Calculated properties

Crystal & Space group & Case & Theory & Formation enthalpy [eV] \\
\hline
Y$_{2}$NiOs$_{3}$Si$_{4}$ & P$\bar{4}$m2 & V$_{Y}^{×}$ center, under yttrium-rich conditions & r²SCAN & 4.83 \\
LiCu2Cd2In3Se8 & Pmm2 & neutral Cd vacancy, Cd-rich & r²SCAN+rVV10 & 2.85 \\
t-lanthanum vanadate & - & Vac$_{O}^{×}$ center, under oxygen-rich conditions & r²SCAN & 5.67 \\
Mg$_{3}$AsN & R$\bar{3}$c & V$_{N}^{×}$ center, under nitrogen-rich conditions & r²SCAN & 4.37 \\
Mg4Nb2O9 & P-3c1 & neutral O vacancy, O-rich & r²SCAN & 6.11 \\
V$_{4}$Al$_{2}$CN & P$\bar{3}$m1 & Vac$_{N}^{×}$ center, under nitrogen-rich conditions & r²SCAN & 2.82 \\
NiHf(BO$_{3}$)$_{2}$ & P2/c & V$_{O}^{×}$ center, under oxygen-rich conditions & r²SCAN+U & 6.53 \\
Ag$_{2}$InGaTe$_{2}$Se$_{2}$ & C2 & V$_{Ag}^{×}$ center, under silver-rich conditions & r²SCAN+rVV10 & 0.51 \\
ZrW$_{3}$N$_{6}$ & P6$_{3}$/mcm & V$_{N}^{×}$ center, under nitrogen-rich conditions & r²SCAN & 1.20 \\
Rb$_{2}$Ga$_{2}$O(BO$_{3}$)$_{2}$ & P2$_{1}$/c & V$_{Ga}^{×}$ center, under gallium-rich conditions & r²SCAN & 8.65 \\
Li2Mg2GeTe & R-3m & neutral Te vacancy, Te-rich & r²SCAN+rVV10 & 3.95 \\
ZrTiSn$_{2}$O$_{6}$ & R3 & V$_{Ti}^{×}$ center, under titanium-rich conditions & r²SCAN & 10.16 \\
Al$_{2}$HfO$_{5}$ & Cmcm & V$_{O}^{×}$ center, under oxygen-rich conditions & HSE & 6.20 \\
Ag$_{2}$CuAsSe$_{4}$ & I$\bar{4}$ & V$_{Ag}^{×}$ center, under silver-rich conditions & r²SCAN+rVV10 & 0.26 \\
Ca$_{2}$FeAlO$_{6}$ & P2$_{1}$/c & V$_{O}^{×}$ center, under oxygen-rich conditions & r²SCAN & 1.68 \\
Ge$_{5}$Te$_{2}$S$_{8}$ & P$\bar{4}$ & V$_{Ge}^{×}$ center, under germanium-rich conditions & r²SCAN & 0.42 \\
Pb2Ir2O7 & Fd-3m & neutral O vacancy, O-rich & r²SCAN & 0.25 \\
Bi$_{4}$W$_{2}$TeO$_{15}$ & C2/c & V$_{O}^{×}$ center, under oxygen-rich conditions & r²SCANh & 1.64 \\
V2SiO4 & Pnma & neutral V vacancy, V-rich & r²SCAN+U & 1.25 \\
Y$_{2}$NiSiCl$_{2}$ & P3m1 & V$_{Cl}^{×}$ center, under chlorine-rich conditions & r²SCAN+rVV10 & 4.44 \\
Al18AsN17 & Fmm2 & neutral N vacancy, N-rich & r²SCAN & 5.08 \\
NaWS$_{3}$ & P$\bar{1}$ & V$_{W}^{×}$ center, under tungsten-rich conditions & r²SCAN+rVV10 & 3.38 \\
Li2Mo3Te4 & P-1 & neutral Te vacancy, Te-rich & r²SCAN+rVV10 & 2.56 \\
Ni7Pt4 & P-1 & neutral Ni vacancy, Ni-rich & r²SCAN & 1.20 \\
NaLi2Sr2GaAs2Te2 & P21/c & neutral Te vacancy, Te-rich & r²SCAN+rVV10 & 4.42 \\
Y2CoHfO6 & P21/c & neutral O vacancy, O-rich & r²SCAN+U+rVV10 & 6.66 \\
LiTl3Ag2Mg2Hg2S10 & C222 & neutral Ag vacancy, Ag-rich & r²SCAN & 1.47 \\
FeIrAl$_{2}$ & I4/mmm & V$_{Fe}^{×}$ center, under iron-rich conditions & r²SCAN & 0.28 \\
ScTi2V3Ga3C3 & Cmc21 & neutral C vacancy, C-rich & r²SCAN & 3.10 \\
NaBiTeS & P4/nmm & V$_{Te}^{×}$ center, under tellurium-rich conditions & r²SCAN+rVV10 & 1.66 \\
CdGa$_{32}$Al$_{3}$N$_{36}$ & P3m1 & V$_{N}^{×}$ center, under nitrogen-rich conditions & r²SCAN & 0.31 \\
aluminium phosphide (AlP) & Pbam & V$_{Al}^{×}$ center, under aluminum-rich conditions & r²SCAN & 3.35 \\